[r2SCAN ΔSCF on r2SCAN+rVV10 geometries] α-cristobalite SiO2(101) surface with 4.9 single silanol groups per nm², C atom (in C9H27N3Sn; bonded to 3 H and C; one of 2 alike) of reacted Sn(iPr)(NMe2)3 (turned into C9H27N3Sn (with H2 from the slab, on O)), surface coverage 0.61 nm⁻² (remark: not checked against measurements; other products may be lower): core-level C 1s binding-energy shift (relative to C bonded to 3 H and C in gaseous Sn(iPr)(NMe2)3) = 0.00 eV, initial-state part of the C 1s shift (relative to C bonded to 3 H and C in gaseous Sn(iPr)(NMe2)3) = 0.73 eV, final-state (screening) part of the C 1s shift (relative to C bonded to 3 H and C in gaseous Sn(iPr)(NMe2)3) = -0.73 eV